First-principles data

[DFT (LDA)] AlAs3Ga4P2(11-20) (R3m), 5.9 Å slab: surface energy σ = 0.93 J/m2
[EAM (force field)] bcc Fe (Im-3m), (111) surface, 12.1 Å film: surface energy σ = 1.86 J/m2 [measured: Fe (Im-3m): mean surface energy 1.95 J/m²]